DFT results

DFT-r2SCAN gives chalcopyrite copper gallium diselenide a shear modulus (VRH average) of 32.39 GPa, an E_VRH of 84.16 GPa, an elastic tensor component C11 of 96.88 GPa, an elastic tensor component C12 of 55.58 GPa, an elastic tensor component C13 of 56.49 GPa and an elastic tensor component C33 of 97.77 GPa.
PET-OMat-S (machine-learned potential) gives ZrRuNiZn (space group Pmmm) a shear modulus (VRH average) of 67.25 GPa, an E_VRH of 177.3 GPa, a VRH Poisson's ratio of 0.318, a longitudinal wave velocity of the polycrystalline aggregate of 5.337 km/s, a transverse elastic wave velocity in the polycrystal of 2.755 km/s and a Debye temperature (elastic) of 373.9 K.
MACE-MPA-0 (machine-learned potential) gives Lu2AsBi (space group R-3m) a shear modulus (VRH average) of 36.64 GPa, an E_VRH of 92.62 GPa, an elastic tensor component C11 of 104.2 GPa, an elastic tensor component C12 of 35.63 GPa, an elastic tensor component C13 of 50.89 GPa and an elastic tensor component C33 of 107.8 GPa.
Stillinger-Weber (force field) predicts that Zn7Se5Te2 (space group R3m) has a shear modulus (VRH average) of 32.15 GPa, an E_VRH of 84.61 GPa, an elastic tensor component C11 of 141.7 GPa, an elastic tensor component C12 of 64.08 GPa, an elastic tensor component C13 of 46.07 GPa and an elastic tensor component C33 of 105.6 GPa.
SevenNet-l3i5 (machine-learned potential) gives BaMgCu2 (space group R3m) a shear modulus (VRH average) of 14.24 GPa, an E_VRH of 37.83 GPa, an elastic tensor component C11 of 64.99 GPa, an elastic tensor component C12 of 30.14 GPa, an elastic tensor component C13 of 20.10 GPa and an elastic tensor component C33 of 61.28 GPa.
PET-OMat-S (machine-learned potential) predicts that Ag4Ti2S2Te3Se (space group P1) has a shear modulus (VRH average) of 9.49 GPa, an E_VRH of 26.35 GPa, a VRH Poisson's ratio of 0.388, a longitudinal wave velocity of the polycrystalline aggregate of 3.132 km/s, a transverse elastic wave velocity in the polycrystal of 1.340 km/s and a Debye temperature (elastic) of 149.2 K.
PET-OMAD-S (machine-learned potential) gives TiTa2B4 (space group Immm) a shear modulus (VRH average) of 209.4 GPa, an E_VRH of 493.2 GPa, a VRH Poisson's ratio of 0.178, a longitudinal wave velocity of the polycrystalline aggregate of 7.040 km/s, a transverse elastic wave velocity in the polycrystal of 4.408 km/s and a Debye temperature (elastic) of 671.5 K.
DFT-PBEsol gives Pb2LaTaO6 (space group R-3) a shear modulus (VRH average) of 40.51 GPa, an E_VRH of 107.5 GPa, an elastic tensor component C11 of 171.8 GPa, an elastic tensor component C12 of 101.0 GPa and an elastic tensor component C13 of 66.71 GPa.
GAM gives CdHg2ZnTe4 (space group P-4m2) a shear modulus (VRH average) of 13.05 GPa, an E_VRH of 33.96 GPa, an elastic tensor component C11 of 48.70 GPa, an elastic tensor component C12 of 13.61 GPa, an elastic tensor component C13 of 23.01 GPa and an elastic tensor component C33 of 40.02 GPa.
PET-MAD-S 1.6 (machine-learned potential) gives LiZn2GaO4 (space group I-42m) a shear modulus (VRH average) of 43.18 GPa, an E_VRH of 115.5 GPa, an elastic tensor component C11 of 143.0 GPa, an elastic tensor component C12 of 98.31 GPa, an elastic tensor component C13 of 107.8 GPa and an elastic tensor component C33 of 151.6 GPa.
PET-OMat-S (machine-learned potential) predicts that Ca2MgVO4 (space group Cmmm) (remark: not the ground state) has a shear modulus (VRH average) of 80.26 GPa, an E_VRH of 198.0 GPa, a maximum zone-centre vibrational frequency of the computational cell of 536.8 cm-1, a ΔH_mix relative to Mg3VO4 (Cmmm) and Ca3VO4 (Cmmm) of 87.84 meV atom⁻¹, a VRH Poisson's ratio of 0.234 and a longitudinal wave velocity of the polycrystalline aggregate of 7.890 km/s.
PET-OMat-S (machine-learned potential) gives YPt5Te (space group P4/mmm) a shear modulus (VRH average) of 44.41 GPa, an E_VRH of 121.1 GPa, an elastic tensor component C11 of 199.1 GPa, an elastic tensor component C12 of 129.2 GPa, an elastic tensor component C13 of 120.8 GPa and an elastic tensor component C33 of 193.8 GPa.
DFT-PBEsol gives Hf3ZrC (space group Pm-3m) a shear modulus (VRH average) of 65.32 GPa, an E_VRH of 170.7 GPa, an elastic tensor component C11 of 233.8 GPa, an elastic tensor component C12 of 103.9 GPa, an elastic tensor component C44 of 65.58 GPa and a VRH Poisson's ratio of 0.307.
revPBE0 gives Cd4SSeTe2 (space group I-42m) a shear modulus (VRH average) of 15.78 GPa, an E_VRH of 42.24 GPa, an elastic tensor component C11 of 57.01 GPa, an elastic tensor component C12 of 37.44 GPa, an elastic tensor component C13 of 37.11 GPa and an elastic tensor component C33 of 55.58 GPa.
PET-OMat-S (machine-learned potential) gives Cd2TlPN4 (space group Pmn21) a shear modulus (VRH average) of 51.70 GPa, an E_VRH of 135.0 GPa, a VRH Poisson's ratio of 0.306, a longitudinal wave velocity of the polycrystalline aggregate of 4.979 km/s, a transverse elastic wave velocity in the polycrystal of 2.633 km/s and a Debye temperature (elastic) of 360.4 K.
PET-OMat-S (machine-learned potential) gives ScPtF6 (space group P-1) a shear modulus (VRH average) of 18.41 GPa, an E_VRH of 40.65 GPa, a VRH Poisson's ratio of 0.104, a longitudinal wave velocity of the polycrystalline aggregate of 2.920 km/s, a transverse elastic wave velocity in the polycrystal of 1.941 km/s and a Debye temperature (elastic) of 256.0 K.
PET-OMat-S+D3(BJ) (machine-learned potential) predicts that H2InBr5 (space group P1) has a shear modulus (VRH average) of 4.39 GPa, an E_VRH of 10.82 GPa and a VRH Poisson's ratio of 0.232.
PET-OMAD-S+D3(BJ) (machine-learned potential) gives NaYSSe (space group R3m) a shear modulus (VRH average) of 30.48 GPa, an E_VRH of 75.85 GPa, an elastic tensor component C11 of 107.4 GPa, an elastic tensor component C12 of 29.48 GPa, an elastic tensor component C13 of 29.52 GPa and an elastic tensor component C33 of 65.26 GPa.
MACE-MPA-0 (machine-learned potential) gives NbTa2C2 (space group R-3m) a shear modulus (VRH average) of 162.2 GPa, an E_VRH of 413.8 GPa, an elastic tensor component C11 of 535.5 GPa, an elastic tensor component C12 of 161.1 GPa, an elastic tensor component C13 of 202.7 GPa and an elastic tensor component C33 of 568.8 GPa.
PET-OMat-S (machine-learned potential) predicts that TaNb3AsP3 (space group Pmm2) has a shear modulus (VRH average) of 102.3 GPa, an E_VRH of 258.8 GPa, a VRH Poisson's ratio of 0.266, a longitudinal wave velocity of the polycrystalline aggregate of 6.375 km/s, a transverse elastic wave velocity in the polycrystal of 3.602 km/s and a Debye temperature (elastic) of 468.3 K.
DFT-PBEsol gives ordered Sc0.875Ga0.125N (space group I4/mmm) a shear modulus (VRH average) of 156.0 GPa, an E_VRH of 375.6 GPa, an elastic tensor component C11 of 404.0 GPa, an elastic tensor component C12 of 109.1 GPa, an elastic tensor component C13 of 118.7 GPa and an elastic tensor component C33 of 401.2 GPa.
DFT-PBEsol predicts that ScAuOSe (space group Cmme) has a shear modulus (VRH average) of 32.01 GPa, an E_VRH of 86.91 GPa, a VRH Poisson's ratio of 0.358, a longitudinal wave velocity of the polycrystalline aggregate of 4.150 km/s, a transverse elastic wave velocity in the polycrystal of 1.954 km/s and a Debye temperature (elastic) of 256.2 K.
PET-OMat-S (machine-learned potential) gives Mg4N2ClI (space group R-3m) a shear modulus (VRH average) of 43.25 GPa, an E_VRH of 108.8 GPa, an elastic tensor component C11 of 183.3 GPa, an elastic tensor component C12 of 39.77 GPa, an elastic tensor component C13 of 27.54 GPa and an elastic tensor component C33 of 130.3 GPa.
PET-OMat-S (machine-learned potential) gives AlGa3SbAs3 (space group Pm) a shear modulus (VRH average) of 34.93 GPa, an E_VRH of 86.34 GPa, a VRH Poisson's ratio of 0.236, a Vickers hardness (empirical model) of 5.274 GPa, a longitudinal wave velocity of the polycrystalline aggregate of 4.590 km/s and a transverse elastic wave velocity in the polycrystal of 2.699 km/s.